Simulation summary

Al3Ru2 (I4/mmm), silver diffusing by the vacancy mechanism, on Ru's site, paired with a vacancy of Ru, rich limits set by the pure elements or spontaneous vacancies, ignoring other compounds
functional: PBEsol on r²SCAN geometries
remark: the same calculation in r2SCAN missed its lab check; an upper bound; diffusion in real samples may be far faster
activation energy of diffusion with equilibrium vacancies, Ru-rich: 5.52 eV
activation energy of diffusion with equilibrium vacancies, Al-rich: 3.84 eV

zirconium disilicide (Cmcm), copper diffusing by the vacancy mechanism, on Si's site, paired with a vacancy of Si, axes c < a < b, rich limits set by the pure elements or spontaneous vacancies, ignoring other compounds
functional: PBEsol on r²SCAN geometries
remark: the same calculation in r2SCAN missed its lab check; diffusion in real samples may be far faster
activation energy of diffusion with equilibrium vacancies, Zr-rich: 1.49 eV
activation energy of diffusion with equilibrium vacancies, Si-rich: 2.62 eV

cobalt disilicide (Fm-3m), platinum diffusing by the vacancy mechanism, starting from Pt on Si's site and a vacancy of Si, whose lowest pair has Pt moved to Co's site, rich limits set by the pure elements or spontaneous vacancies, ignoring other compounds
functional: DFT-r2SCAN
remark: this method missed its lab check; a structure wasn't relaxed in its final electronic state; an upper bound; diffusion in real samples may be far faster
activation energy of diffusion with equilibrium vacancies, Co-rich: 2.88 eV
activation energy of diffusion with equilibrium vacancies, Si-rich: 3.50 eV